RbHS [R3m], (11-20) surface, 7.7 Å film | DFT-HSE06 | vertical distance between the film's topmost and bottommost nuclei 6.245 Å | minimum nearest-neighbour distance 1.344 Å
NaBH4(001) slab [P42/nmc], thickness t = 11.6 Å | DFT-HSE06 (remark: doubtful: two programs disagree under PBEsol) | vertical distance between the film's topmost and bottommost nuclei 10.30 Å
FrAsH(010) slab [C2/m], thickness t = 11.5 Å | DFT-r2SCAN | vertical distance between the film's topmost and bottommost nuclei 8.997 Å | minimum nearest-neighbour distance 1.540 Å
Sr2PtH6(110) slab [Cmce], thickness t = 7.7 Å | DFT-HSE06 | vertical distance between the film's topmost and bottommost nuclei 7.049 Å | minimum nearest-neighbour distance 1.649 Å
EuH2(001) slab [Pnma], thickness t = 13.8 Å | DFT-PBEsol | vertical distance between the film's topmost and bottommost nuclei 12.31 Å | minimum nearest-neighbour distance 2.272 Å
Eu2H3Br [P-3m1], (11-20) surface, 5.9 Å film | DFT-PBEsol | vertical distance between the film's topmost and bottommost nuclei 4.159 Å | minimum nearest-neighbour distance 2.155 Å
Be3ZnO4 [I-42m], (100) surface, 4.0 Å film | DFT-HSE06 (remark: doubtful: the cells may differ in a second way, such as a distortion that only some of them made, so their differences needn't come from the stated change) | vertical distance between the film's topmost and bottommost nuclei 4.334 Å | minimum nearest-neighbour distance 1.454 Å
Na2LiCoH6(11-20) slab [P-3m1], thickness t = 5.0 Å | DFT-HSE06 | vertical distance between the film's topmost and bottommost nuclei 4.258 Å | minimum nearest-neighbour distance 1.533 Å
Pb2Sn2S3Te(100) slab [P-1], thickness t = 13.8 Å | DFT-r2SCAN | vertical distance between the film's topmost and bottommost nuclei 14.08 Å | minimum nearest-neighbour distance 2.678 Å
CaHOF(100) slab [Pmn21], thickness t = 10.6 Å | DFT-HSE06 | vertical distance between the film's topmost and bottommost nuclei 9.344 Å | minimum nearest-neighbour distance 0.964 Å
RbAgH2Br4 [I222], (010) surface, 12.1 Å film | DFT-HSE06 | vertical distance between the film's topmost and bottommost nuclei 11.07 Å | minimum nearest-neighbour distance 1.508 Å
Ca2RuH6 [Fm-3m], (111) surface, 16.4 Å film | DFT-HSE06 | vertical distance between the film's topmost and bottommost nuclei 14.44 Å | minimum nearest-neighbour distance 1.703 Å
L21 NdCu2In(110) slab, thickness t = 4.7 Å | DFT-PBEsol (remark: doubtful) | vertical distance between the film's topmost and bottommost nuclei 3.059 Å | minimum nearest-neighbour distance 2.571 Å
LiAuH2(11-20) slab [R-3m], thickness t = 7.8 Å | DFT-HSE06 | vertical distance between the film's topmost and bottommost nuclei 6.638 Å | minimum nearest-neighbour distance 1.644 Å
MgHN(110) slab [Ama2], thickness t = 5.3 Å | DFT-HSE06 | vertical distance between the film's topmost and bottommost nuclei 5.248 Å | minimum nearest-neighbour distance 1.026 Å
Al2B2N3As(010) slab [Cm], thickness t = 4.0 Å | DFT-r2SCAN (remark: doubtful: a label or description may not fit the structure that was computed) | vertical distance between the film's topmost and bottommost nuclei 4.647 Å